Simulation summary

| Crystal | Symmetry | System | Theory | Result |
|---|---|---|---|---|
| CsBiF₆ (cesium hexafluorobismuthate) | R3̄ | Zr_Bi defect, Δμ at the growth limit of lowest defect ΔHf | r²SCAN with HSE06 band edges | formation energy at the VBM for charge state +1 0.58 eV; formation energy at the VBM for charge state 0 1.95 eV; formation energy at the VBM for charge state -1 4.73 eV |
| ZrCuSiAs-type LaZnAsO | P4/nmm | As_O defect | DD-RSH-CAM | (+/-) transition level above the valence band 0.75 eV; (+/-) transition level below the conduction band 0.82 eV |